Calculated properties

wurtzite aluminum nitride (P6_3mc, no. 186), vacancy–Y defect pair (Vac_Al–Y_Al), charge -1, spin 1, about Cs symmetry, nucleus: Al with 4 N at 1.86 to 1.90 Å, 1.86 Å from the atom with the most spin, mean of 2 alike by HSE06 (remark: the isotropic part lacks core polarization) -> principal ²⁷Al hyperfine coupling of smallest magnitude -12.4 MHz, intermediate-magnitude principal value of the ²⁷Al hyperfine tensor -14.0 MHz, largest-magnitude principal value of the ²⁷Al hyperfine tensor -14.2 MHz